Simulation summary

Q: What does r²SCAN+rVV10 give for La₈AsSe₃S₄ [No. 166]?
A: The imaginary part of the interband dielectric function at 0.5 eV is 77, the imaginary part of the interband dielectric function at 0.75 eV is 21, the imaginary part of the interband dielectric function at 1 eV is 8.0, the imaginary part of the interband dielectric function at 1.25 eV is 3.9, the imaginary part of the interband dielectric function at 1.5 eV is 2.4 and the imaginary part of the interband dielectric function at 2 eV is 1.7.

Task: estimate the r²SCAN+rVV10 result for In₂SeS₂ [No. 109].
Answer: m_e* 0.28 m_0

Task: estimate the r²SCAN+rVV10 result for ordered Hg₀.₅Cd₀.₅Te [No. 60].
Answer: Te 5p electron count per atom (filled states) 4.8 and tellurium 5p band centre (filled states only, valence band top at zero) -1.85 eV

Task: estimate the r²SCAN+U result for Sr9Cr5O18 [Cmc21].
Answer: magnetization M 0.00 μB per atom